DFT results

amorphous indium gallium zinc oxide with an atomic ratio of In:Ga:Zn = 1:4:1, hydroxyl's H at an O vacancy holding two H (charge +2)
functional: LAK on r2SCAN geometries
remark: such values missed their lab check, which had only other elements; a learned potential made the glass; some sites aren't minima in HSE06; some sites include a lasting rearrangement of the glass
magnitude of the ²H NQCC C_Q, 9-site average: 0.233 MHz
unsigned quadrupolar coupling C_Q of the ²H nucleus, lowest value among 9 sites: 0.169 MHz
maximum magnitude of the ²H quadrupolar coupling constant C_Q over 9 sites: 0.289 MHz
spread (1 s.d.) in the absolute value of the nuclear quadrupole coupling constant C_Q of ²H among 9 sites: 0.034 MHz

amorphous In-Ga-Zn oxide (In:Ga:Zn = 1:1:4), hydroxyl's H at interstitial H (charge +1)
functional: r2SCAN meta-GGA
remark: such values missed their lab check, which had only other elements; a learned potential made the glass; most sites include a lasting rearrangement of the glass
magnitude of the ²H NQCC C_Q, 23-site average: 0.225 MHz
unsigned quadrupolar coupling C_Q of the ²H nucleus, lowest value among 23 sites: 0.165 MHz
maximum magnitude of the ²H quadrupolar coupling constant C_Q over 23 sites: 0.297 MHz
spread (1 s.d.) in the absolute value of the nuclear quadrupole coupling constant C_Q of ²H among 23 sites: 0.036 MHz
magnitude of the ²H NQCC C_Q, 4-site average for O–H groups bound through O to 1 Ga and 2 Zn: 0.207 MHz
magnitude of the ²H NQCC C_Q, 6-site average for O–H groups bound through O to 1 In and 2 Zn: 0.217 MHz

InGaZnO4 (amorphous, low density, 5.24 g/cm³), H on metal at an O vacancy holding one H (charge -1; with two electrons trapped on metals)
functional: LAK on r2SCAN geometries
remark: such values missed their lab check, which had only other elements; a learned potential made the glass; some sites may ionize in a larger cell; some sites include a lasting rearrangement of the glass; most sites are probably less stable than at charge +1
mean ²H abs(C_Q), 7 sites bonded to 1 In and 1 Zn: 0.062 MHz
magnitude of the ²H quadrupole coupling constant C_Q (e²qQ/h), mean of 3 sites bonded to 2 Zn: 0.070 MHz

amorphous indium gallium zinc oxide with an atomic ratio of In:Ga:Zn = 2:1:3, H on metal at an O vacancy holding one H (charge +1)
functional: HSE06 on r2SCAN geometries
remark: such values missed their lab check, which had only other elements; a learned potential made the glass; some sites include a lasting rearrangement of the glass
magnitude of the ²H NQCC C_Q, 21-site average: 0.052 MHz
unsigned quadrupolar coupling C_Q of the ²H nucleus, lowest value among 21 sites: 0.035 MHz
maximum magnitude of the ²H quadrupolar coupling constant C_Q over 21 sites: 0.088 MHz
spread (1 s.d.) in the absolute value of the nuclear quadrupole coupling constant C_Q of ²H among 21 sites: 0.014 MHz
mean ²H abs(C_Q), 3 sites bonded to 1 Ga and 1 Zn: 0.069 MHz
magnitude of the ²H quadrupole coupling constant C_Q (e²qQ/h), mean of 6 sites bonded to 2 In: 0.045 MHz

amorphous ternary oxide containing indium and zinc in a mole ratio of 1 to 3, H on metal at an O vacancy holding two H (charge +2)
functional: r2SCAN meta-GGA
remark: such values missed their lab check, which had only other elements; a learned potential made the glass
magnitude of the ²H NQCC C_Q, 7-site average: 0.047 MHz
unsigned quadrupolar coupling C_Q of the ²H nucleus, lowest value among 7 sites: 0.037 MHz
maximum magnitude of the ²H quadrupolar coupling constant C_Q over 7 sites: 0.068 MHz
spread (1 s.d.) in the absolute value of the nuclear quadrupole coupling constant C_Q of ²H among 7 sites: 0.010 MHz